hexagonal GaMnWC (space group P6̄m2) / r2SCAN meta-GGA / magnetization M: 0.58 Bohr magnetons per atom
tetragonal Co₄FeCr₃ (space group I4/mmm) / PBEsol+SOC (remark: doubtful) / magnetization M: 0.21 Bohr magnetons per atom
rhombohedral Pb₂ZnFeO₆ (space group R3) / r2SCAN meta-GGA / magnetization M: 0.41 Bohr magnetons per atom
monoclinic RuCu₃F₇ (space group Cm) / DFT (PBEsol) / magnetization M: 0.18 Bohr magnetons per atom